DFT results

[r2SCAN+rVV10] substrate-free HfO2 film 5 cation layers thick, cut parallel to the (-111) plane of the monoclinic P21/c crystal, 44 Å² surface cell, 1 H2O added to each of the top and bottom faces (remark: not checked against measurements): d_1,2 (cation layers numbered from the surface, mean of both surfaces) = 3.137 Å, d_2,3 (cation layers numbered from the surface, mean of both surfaces) = 3.139 Å
[r2SCAN+rVV10] freestanding (111)-oriented ZrO2 thin film 4 cation layers thick, cut from the ferroelectric orthorhombic Pca2_1 phase, polar c axis, OH⁻ groups added to the positive face and H⁺ ions to the negative face, 1 of each per 46 Å² surface cell (remark: not checked against measurements): separation of cation layers 1 and 2 (layer 1 at the face with positive polarization charge) = 2.976 Å, separation of cation layers 2 and 3 (layer 1 at the face with positive polarization charge) = 2.964 Å, separation of cation layers 3 and 4 (layer 1 at the face with positive polarization charge) = 2.952 Å
[r2SCAN+rVV10] a free-standing (100) film of 8 cation layers cut from antipolar orthorhombic (Pbca) Hf0.5Zr0.5O2, indexed on a 10.0 × 5.2 × 5.1 Å cell, Hf and Zr in alternate planes, bare (remark: not checked against measurements): d_1,2 (cation layers numbered from the surface, mean of both surfaces) = 2.264 Å, d_2,3 (cation layers numbered from the surface, mean of both surfaces) = 2.703 Å, d_3,4 (cation layers numbered from the surface, mean of both surfaces) = 2.311 Å, d_4,5 (cation layers numbered from the surface, mean of both surfaces) = 2.700 Å
[r2SCAN+rVV10] unsupported (0001) nanosheet of 6 cation layers taken from the wurtzite polymorph of AlN (P6_3mc), NH2⁻/H⁺ adsorbed on the positive/negative polar surface, 4 of each per 2×2 supercell of area 33 Å² (remark: not checked against measurements): separation of cation layers 1 and 2 (layer 1 at the face with positive polarization charge) = 2.505 Å, separation of cation layers 2 and 3 (layer 1 at the face with positive polarization charge) = 2.513 Å, separation of cation layers 3 and 4 (layer 1 at the face with positive polarization charge) = 2.512 Å, separation of cation layers 4 and 5 (layer 1 at the face with positive polarization charge) = 2.513 Å, separation of cation layers 5 and 6 (layer 1 at the face with positive polarization charge) = 2.523 Å